When a C atom (in C12H35HfN4; bonded to 2 H, N and C; one of 4 alike) of reacted Hf(NEtMe)4 (turned into C12H35HfN4 (with H3 from the slab, on O)) on TiN(111) slab capped by a complete O plane in place of the next N plane, with one O–H bond per three capping O atoms (areal coverage of 0.62 per square nanometer) is calculated with r2SCAN ΔSCF on r2SCAN+rVV10 geometries (remark: not checked against measurements; an idealized termination; other products may be lower), the initial-state part of the C 1s shift (relative to C bonded to 2 H, N and C in gaseous Hf(NEtMe)4, after adding the adsorbate-free surface's work function) is 1.49 eV.
When a C atom (in C5HF6O2; bonded to O and 2 C; one of 2 alike) of reacted hexafluoroacetylacetone (enol) (split into C5HF6O2 (on Zn) and H (on O)) on wurtzite (B4) ZnO with a bare (10-10) surface (areal coverage of 0.75 per square nanometer) is calculated with r2SCAN ΔSCF on r2SCAN+rVV10 geometries (remark: not checked against measurements; other products may be lower), the initial-state part of the C 1s shift (relative to C bonded to O and 2 C in gaseous Hhfac, a mean over 2 such atoms) is -0.37 eV.
We ran r2SCAN ΔSCF on r2SCAN+rVV10 geometries on a C atom (in a molecule with no bond to the surface; bonded to H, 2 C and Ru; one of 8 alike) of intact adsorbed Ru(EtCp)2 on ruthenium (0001) bearing a complete H adlayer in the fcc positions (areal coverage of 0.99 per square nanometer) (remark: not checked against measurements) and found that its initial-state part of the C 1s shift (relative to C bonded to H, 2 C and Ru in gaseous Ru(EtCp)2, a mean over 8 such atoms, after adding the adsorbate-free surface's work function) is 0.42 eV.
When a C atom (bonded to 3 H and C; C-C 1.51 Å; one of 3 alike) of intact adsorbed Hf(OEt)4 on adsorbate-free Mo (110) facet (areal coverage of 0.65 per square nanometer) is calculated with r2SCAN ΔSCF on r2SCAN+rVV10 geometries (remark: not checked against measurements), the initial-state part of the C 1s shift (relative to C bonded to 3 H and C in gaseous Hf(OEt)4, after adding the adsorbate-free surface's work function) is 1.24 eV.
We ran r2SCAN ΔSCF on r2SCAN+rVV10 geometries on a C atom (in a molecule with no bond to the surface; bonded to 2 O and C) of intact adsorbed tBuCOOH on hydroxylated α-Al2O3 (0001) facet with bridge-bonded OH at a surface concentration of 15.3/nm² (areal coverage of 0.73 per square nanometer) (remark: not checked against measurements) and found that its initial-state part of the C 1s shift (relative to C bonded to 2 O and C in gaseous tBuCOOH) is -0.37 eV.
When a C atom (in CHFeO2; bonded to H and 2 O) of the adsorbed product of the step O-Fe(C5H5)* + HCOOH → O-Fe(O2CH)* + CpH (earlier: FeCp2 binds at O-H and loses Cp as CpH) on (101) face of alpha-cristobalite SiO2 carrying 4.9 hydroxyls per square nanometre as single silanols (areal coverage of 0.61 per square nanometer) is calculated with r2SCAN ΔSCF on r2SCAN+rVV10 geometries (remark: not checked against measurements; the product may have lower forms), the initial-state part of the C 1s shift (relative to C bonded to H and 2 O in gaseous HCOOH) is 0.27 eV.
When a C atom (bonded to 1 C at 1.56 Å and 3 Si at 1.92 to 1.95 Å; 1.7 Å from the defect's centre; 5.5 Å into the 4H-SiC from the interface) at a Si vacancy (charge +1; spin moment 1 μB; 6.8 Å into the 4H-SiC from the interface) in a stack of 4H-SiC(11-20) with an overlayer of SiO2 is calculated with PBEsol ΔSCF on HSE06 geometries (remark: atoms' shifts narrowly missed their lab check; one small model of the interface; atoms move off their sites), the initial-state part of the C 1s shift (relative to the same atom without the defect) is 1.17 eV and the final-state (screening) part of the C 1s shift (relative to the same atom without the defect) is -0.12 eV.
We ran r2SCAN ΔSCF on r2SCAN+rVV10 geometries on a C atom (bonded to 3 H, and to Si of the surface) of intact adsorbed GaMe3 on bare β-Si3N4 (10-10) surface (areal coverage of 0.76 per square nanometer) (remark: not checked against measurements; partly dissociated, with a bond stretched by over 18%; at best metastable, as a reacted form is lower) and found that its initial-state part of the C 1s shift (relative to C bonded to 3 H and Ga in gaseous GaMe3) is 3.37 eV.
When a C atom (bonded to 3 H and N; one of 3 alike) of intact adsorbed AlH3(NMe3) on adsorbate-free Rh (111) facet (areal coverage of 1.01 per square nanometer) is calculated with r2SCAN ΔSCF on r2SCAN+rVV10 geometries (remark: not checked against measurements; partly dissociated, with a bond stretched by over 18%), the initial-state part of the C 1s shift (relative to C bonded to 3 H and N in gaseous AlH3(NMe3), after adding the adsorbate-free surface's work function) is 2.17 eV.
We ran r2SCAN ΔSCF on r2SCAN+rVV10 geometries on a C atom (in C5HF6O2; bonded to O and 2 C; one of 2 alike) of reacted hexafluoroacetylacetone (enol) (split into C5HF6O2 (on Ga) and H (on O)) on a-InGaZnO4 with OH coverage of 6.9 nm⁻² (areal coverage of 0.86 per square nanometer) (remark: not checked against measurements; one small patch, and a learned potential made the glass; the surface is metastable, as it has a lower form; other products may be lower) and found that its initial-state part of the C 1s shift (relative to C bonded to O and 2 C in gaseous Hhfac, a mean over 2 such atoms) is -0.35 eV.